compound & symmetry & method & cell volume per atom [Å³/atom] \\
\hline
cubic Ga₃BP₄ & P4̄3m & PBEsol & 17.7 \\